Computed values

Within harmonic transition-state theory on optB88-vdW//rev-vdW-DF2, the reaction CH3OH* → CH3* + OH* on Mo(110) precovered with 1.1 PhMe per nm² (1.75 nm² cell) (remark: the same calculation in rev-vdW-DF2 missed its lab check on clean surfaces' barriers) is found to have a 200 °C forward rate constant, log10(k/s⁻¹) of 5.1, a 300 °C forward rate constant, log10(k/s⁻¹) of 6.6, a 400 °C forward rate constant, log10(k/s⁻¹) of 7.6 and a log10 of the backward rate constant in site⁻¹ s⁻¹ at 300 °C and unit coverages of -10.1.